{"compound": "amorphous InGaZnO4 of low density (4.75 g/cm³)", "system": "In atom (bonded to 5 O at 2.08 to 2.20 Å), defect-free, quenched sample 8", "method": "HSE06 on r2SCAN geometries", "remark": "such values missed their lab check, which had only other elements; a learned potential made the glass; the sign means little, as η is near 1", "quadrupole coupling C_Q of ¹¹⁵In [MHz]": -134}